{"formula": "Sn2Sc2O5", "sg": "P2/c", "xc": "r2SCAN+rVV10", "density [g/cm^3]": 4.78, "E_hull (compound itself excluded from the hull) [meV/atom]": 78, "crystal binding energy relative to isolated atoms [eV atom⁻¹]": 6.04}
{"formula": "Co6Mn4CrVB6", "sg": "Pm", "case": "(1 0 1) surface", "xc": "r2SCAN", "surface energy σ [J m⁻²]": 3.07}
{"formula": "Zn4Te3Se", "sg": "P-43m", "xc": "HSE06", "computed lowest direct bandgap [eV]": 2.03, "bandgap calculated with spin–orbit coupling (SOC) [eV]": 1.76}
{"formula": "BiCuNi2O4", "sg": "Cmce", "case": "no spin", "xc": "r2SCAN+rVV10", "computed bandgap energy [eV]": 0.36}